First-principles data

Formula, Case, Method, Remark, Result
Y substituting for Zn at the 180° domain wall on (213̄0) in wurtzite ZnO, "IDB* inversion domain boundary, kinks every 2½ unit cells, wall step by motion of these kinks, defect charge +1, 1 defect per 89 Å² of wall", PBEsol on r2SCAN+rVV10 geometries, "not checked against measurements; uncorrected for its images' field, which can attract the wall", "ΔE‡ of the domain-wall step through the defect, easier direction 0.213 eV; Eb (wall step through the defect, harder direction) 0.215 eV; overall barrier to wall passage through the defect, lower-barrier direction 0.612 eV; highest overall energy barrier for domain-wall motion past the defect in the harder direction 0.612 eV"
Sr in place of Pb at the 180° domain wall on (110) in tetragonal PbTiO3, "with a and b clamped to SrTiO3, charge 0, defect at (0, 0, 0) of the non-polar parent's cell, one defect per 91 Å² of wall", LDA on r2SCAN+rVV10 geometries, not checked against measurements; may not be converged with the cell's length, "ΔE‡ of the domain-wall step through the defect, easier direction 0.309 eV; Eb (wall step through the defect, harder direction) 0.311 eV; overall barrier to wall passage through the defect, lower-barrier direction 0.456 eV; highest overall energy barrier for domain-wall motion past the defect in the harder direction 0.457 eV; Eb of the pristine domain wall (same wall area) 0.373 eV"